Calculated properties

Calculations on a Si atom (bonded to 1 O at 1.61 Å, 1 Cl at 2.26 Å and 2 Si at 2.39 to 2.40 Å; bonded to the added Cl; 1.5 Å into the Si from the interface) at a regular Si-Si bond with added Cl (charge +1; 1.5 Å into the Si from the interface) in a stack of SiO2 on Si(001) (model 2) with r2SCAN ΔSCF on HSE06 geometries (remark: atoms' shifts narrowly missed their lab check; one small model of the interface; the named bond stays whole, and another breaks; the frozen core made Si's shifts 12% too large in test molecules) yield a XPS binding-energy shift of Si 2p from the same atom's defect-free value of 0.72 eV.